First-principles data

At the r2SCAN+rVV10 level, BiRhBr6 (C2) shows a formation enthalpy of -0.7 eV per atom.

According to r2SCAN+U, CaFe2F10 (Pc) has a maximum integrated spin magnetization within an atomic sphere of 3.20 Bohr magnetons, a mean spin-splitting energy over the uppermost 1 eV of the occupied bands of 0.002 eV, a splitting between spin-up and spin-down bands averaged over the bottom 1 eV of empty states of 0.004 eV and a min E(other magnetic orders) − min E(altermagnetic orders) of -0.2 meV per magnetic atom.

At the r2SCAN + SOC level, In2Se5 (Cc) shows a magnitude of the valence-band spin splitting of 15 meV, a k-linear spin-splitting coefficient of the valence band of 0.36 eV Å, a conduction band spin-splitting energy of 0.00 meV and a spin-splitting parameter α of the conduction band of 0.07 eV Å.

According to HSE, Cu6Br5Cl (P3m1) has a calculated direct gap E_g^dir of 2.67 eV and a calculated band gap with SOC of 2.63 eV.